DFT results

r²SCAN gives a neutral Cu interstitial (Cu_i) in WK2Cl4Br2 (space group I4/m) (supercell of 36 atoms) (remark: doubtful) a degree of spin polarisation around EF of 99.96 % and a total spin magnetic moment of the cell of 9 μB. GGA-PBEsol predicts that AuPd8Fe2(100) surface (space group C2/m) (13.2 Å thin film) (remark: doubtful) has a degree of spin polarisation around EF of -37.02 %. GGA-PBEsol gives Rh3MnZr4(110) surface (space group P4/mmm) (6.8 Å thin film) a degree of spin polarisation around EF of -26.18 % and a largest on-site spin moment of 2.538 μB. r²SCAN predicts that the (100) surface of PtNi4Cu4 (space group I4/mmm) (3.8 Å film) (remark: doubtful) has a degree of spin polarisation around EF of -49.20 %.